Computed values

amorphous In-Zn mixed oxide with a molar In-to-Zn ratio of 5:1, In atom (bonded to 7 O; 3.62 Å from the defect) at interstitial H (charge +1; as a hydroxyl; nearest metals In at 2.7 Å, Zn at 2.7 Å, In at 2.8 Å, In at 2.9 Å and In at 3.2 Å) | DFT (r2SCAN) (remark: such values missed their lab check, which had only other elements; a learned potential made the glass; includes a lasting rearrangement of the glass; the sign means little, as η is near 1) | QCC C_Q for In-115: 160 MHz | electric-field-gradient (EFG) asymmetry η: 0.93